formula; space group; case; theory; result
bare Pt(111); -; "surface Pt atom (bonded to 9 Pt, and to N of the adsorbate; 0.1 Å above the adsorbate-free surface's top heavy atom; one of 3 alike) beside adsorbed atomic N, coverage 0.94 per nm²"; r2SCAN on r2SCAN+rVV10 geometries; "initial-state Bader charge of Pt (no core hole) 0.21 e; Bader charge on core-ionised Pt, counting the hole's positive charge 0.22 e"
ZrSi2 (zirconium disilicide); No. 63; interstitial Pt atom; r2SCAN meta-GGA; "Pt Bader charge -2.70 e; Pt site moment, m(Pt) 0 μB; Ω_rel 19.1 Å^3; minimum Pt-Si distance 2.34 angstrom; minimum Pt-Zr distance 2.95 angstrom"